First-principles data

We ran r²SCAN on Co at the coincidence interface of Ir(111) with N-terminated WC-type TaN(0001) (one solute atom per 1.02 nm², matched at 16:13 surface cells, rotated by 13.9°, TaN strained by 2.7% and 2.7%) (remark: not checked against measurements; an idealized interface, with no sites tried inside the TaN; the fracture surfaces are metastable) and found that its free-surface segregation energy from a substitutional site in bulk Ir (negative if bound) (solute on the Ir fracture surface) is -1.56 eV.